| Compound | Space group | Functional | Remark | Formation energy from the elements [eV per atom] |
|---|---|---|---|---|
| ordered Si3.5Ge1.5C2 | R3m, No. 160 | GGA-PBEsol | doubtful: it includes the strain energy of another functional's geometry | 0.3 |